DFT results

PBE predicts that Ti3Ta3BSi2 (#189) (superlattice, 1/1 stacking) has an energy of formation of -0.6 eV/atom. rigid-ion Morse (force field) gives ZnMgSi2O6 (#8) (superlattice, 1/1 stacking) (remark: doubtful: it relaxed to a cell whose proportions differ from the given one's by over 8%) a volume of 11 Å³/atom. PBE+D3(BJ) predicts that a sheet of HfSTe (two layers, turned 180°, Te over Hf) has a lattice constant a of 3.753 Å, a mean distance to the nearest neighbour of 2.653 Å, a height between the outermost atoms of 9.577 Å and a spacing of the two layers' centres of 6.350 Å. PBEsol+D3 gives a 2D sheet of GaInSSe (2L, θ = 180°, Se-over-hollow registry) an ionization energy of 5.7 eV.